Calculated properties

## gupeiite (Fe3Si)
PBEsol+DMFT results
largest lasting magnetic moment of any d shell in the paramagnetic regime: 2.307 μB
max. instantaneous d moment: 2.582 μB

## Co3FeTi4 [I4/mmm], I4/mmm order with 42% unlike pairs
PBEsol+DMFT results
largest lasting magnetic moment of any d shell in the paramagnetic regime: 0.446 μB
max. instantaneous d moment: 1.692 μB
quasiparticle mass renormalization: 1.561

## Nb5BaO8 [P4/m], +0.75% biaxial strain in the (001) plane
PBEsol+DMFT results
largest lasting magnetic moment of any d shell in the paramagnetic regime: 0.074 μB
max. instantaneous d moment: 1.541 μB
quasiparticle mass renormalization: 1.106

## InFeIr2 [Fm-3m]
PBEsol+DMFT results
largest lasting magnetic moment of any d shell in the paramagnetic regime: 2.965 μB
max. instantaneous d moment: 3.091 μB

## Al2Mn6O [P-3m1]
PBEsol+DMFT results
largest lasting magnetic moment of any d shell in the paramagnetic regime: 3.357 μB
max. instantaneous d moment: 3.562 μB

## TaMn2B [Cmcm]
PBEsol+DMFT results
largest lasting magnetic moment of any d shell in the paramagnetic regime: 0.343 μB
max. instantaneous d moment: 1.943 μB
quasiparticle mass renormalization: 1.413

## TiIrGa5 [P4/mmm]
PBEsol+DMFT results
largest lasting magnetic moment of any d shell in the paramagnetic regime: 0.164 μB
max. instantaneous d moment: 1.652 μB
quasiparticle mass renormalization: 1.110

## PtCo8 [I4/mmm]
PBEsol+DMFT results
largest lasting magnetic moment of any d shell in the paramagnetic regime: 0.748 μB
max. instantaneous d moment: 1.619 μB
quasiparticle mass renormalization: 2.172

## CoAg4 [Ibam]
PBEsol+DMFT results
largest lasting magnetic moment of any d shell in the paramagnetic regime: 1.417 μB
max. instantaneous d moment: 1.748 μB
quasiparticle mass renormalization: 5.233

## Co11Si5 [Pm-3m]
PBEsol+DMFT results
largest lasting magnetic moment of any d shell in the paramagnetic regime: 1.566 μB
max. instantaneous d moment: 1.819 μB

## NiCo3 [P4/mmm]
PBEsol+DMFT results
largest lasting magnetic moment of any d shell in the paramagnetic regime: 1.287 μB
max. instantaneous d moment: 1.734 μB
quasiparticle mass renormalization: 3.523

## Cu5AgCo [R3m]
PBEsol+DMFT results
largest lasting magnetic moment of any d shell in the paramagnetic regime: 1.060 μB
max. instantaneous d moment: 1.681 μB
quasiparticle mass renormalization: 2.549

## FeRb2F5 [P4/mmm], +3% uniaxial strain along [001], other dimensions held
PBEsol+DMFT results
largest lasting magnetic moment of any d shell in the paramagnetic regime: 4.799 μB
max. instantaneous d moment: 4.818 μB

## Co3Fe5Mn2 [P2/m]
PBEsol+DMFT results
largest lasting magnetic moment of any d shell in the paramagnetic regime: 1.159 μB
max. instantaneous d moment: 2.191 μB
quasiparticle mass renormalization: 2.068

## PdSrBr6 [R-3]
PBEsol+DMFT results
largest lasting magnetic moment of any d shell in the paramagnetic regime: 0.000 μB
max. instantaneous d moment: 1.012 μB

## Ir3Cr [P6_3/mmc], +2.25% uniaxial strain along [0001], other dimensions held
PBEsol+DMFT results
largest lasting magnetic moment of any d shell in the paramagnetic regime: 0.500 μB
max. instantaneous d moment: 2.107 μB
quasiparticle mass renormalization: 1.264

## Pd5Pt2Fe3 [P4/mmm]
PBEsol+DMFT results
largest lasting magnetic moment of any d shell in the paramagnetic regime: 2.862 μB
max. instantaneous d moment: 3.009 μB

## CaIrO3-type Fe2O3
PBEsol+DMFT results
largest lasting magnetic moment of any d shell in the paramagnetic regime: 4.743 μB
max. instantaneous d moment: 4.767 μB

## AlAg3Co4 [Cm]
PBEsol+DMFT results
largest lasting magnetic moment of any d shell in the paramagnetic regime: 1.181 μB
max. instantaneous d moment: 1.712 μB
quasiparticle mass renormalization: 2.772

## Nb2Si3C5 [I-4m2]
PBEsol+DMFT results
largest lasting magnetic moment of any d shell in the paramagnetic regime: 0.077 μB
max. instantaneous d moment: 1.619 μB
quasiparticle mass renormalization: 1.062

## Co3FeSc2 [R-3m]
PBEsol+DMFT results
largest lasting magnetic moment of any d shell in the paramagnetic regime: 1.448 μB
max. instantaneous d moment: 2.181 μB
quasiparticle mass renormalization: 2.411

## NiCo2Ta [I-4m2], +1.5% shear strain between [100] and [001]
PBEsol+DMFT results
largest lasting magnetic moment of any d shell in the paramagnetic regime: 0.512 μB
max. instantaneous d moment: 1.493 μB
quasiparticle mass renormalization: 1.747

## Nb2WO6 [C222]
PBEsol+DMFT results
largest lasting magnetic moment of any d shell in the paramagnetic regime: 0.296 μB
max. instantaneous d moment: 1.468 μB
quasiparticle mass renormalization: 1.224

## CrMnTiO6 [P312]
PBEsol+DMFT results
remark: not the ground state
largest lasting magnetic moment of any d shell in the paramagnetic regime: 2.858 μB
max. instantaneous d moment: 3.075 μB